Computed values

Task: estimate the r²SCAN+rVV10 result for amorphous Hf78Zr12Si10 oxynitride with 21% N (remark: a learned potential made the glass).
Answer: density 8.601 g/cm³, Young's modulus 151 GPa, mean coordination of the cations 5.98, mean bond length 2.096 Å and formation energy -3.18 eV/atom

Task: estimate the r²SCAN+rVV10 result for amorphous Si75Ca25 oxynitride with 18% N (remark: a learned potential made the glass).
Answer: density 2.694 g/cm³, Young's modulus 82.6 GPa, mean coordination of the cations 4.50, mean bond length 1.914 Å and formation energy -2.70 eV/atom

Q: What does r²SCAN+rVV10 give for amorphous Si41B24Al18La17 oxynitride with 42% N (remark: a learned potential made the glass)?
A: The density is 3.440 g/cm³, the Young's modulus is 103 GPa, the mean coordination of the cations is 4.28, the mean bond length is 1.911 Å and the formation energy is -2.25 eV/atom.

Task: estimate the r²SCAN+rVV10 result for amorphous Nb70Ge17Ti13 oxide (remark: a learned potential made the glass).
Answer: density 4.086 g/cm³, Young's modulus 66.7 GPa, mean coordination of the cations 5.23, mean bond length 1.911 Å and formation energy -2.71 eV/atom

Task: estimate the r²SCAN+rVV10 result for amorphous (Al2O3)0.5(Nb2O5)0.5 (remark: a learned potential made the glass).
Answer: density 3.969 g/cm³, Young's modulus 99.6 GPa, mean coordination of the cations 5.04, mean bond length 1.893 Å and formation energy -3.00 eV/atom

Task: estimate the r²SCAN+rVV10 result for amorphous (SiO2)0.718(P2O5)0.154(B2O3)0.128 (remark: a learned potential made the glass).
Answer: density 2.240 g/cm³, Young's modulus 55.3 GPa, mean coordination of the cations 3.89, mean bond length 1.561 Å and formation energy -2.70 eV/atom

Task: estimate the r2SCAN result for Co72Ta8P20 glass (remark: a learned potential made the glass).
Answer: density 9.230 g/cm³, mean coordination 11.9, mean bond length 2.511 Å and formation energy -0.155 eV/atom

Task: estimate the r2SCAN result for Ni59Ta41 glass (remark: a learned potential made the glass).
Answer: density 13.27 g/cm³, mean coordination 12.3, mean bond length 2.687 Å and formation energy -0.136 eV/atom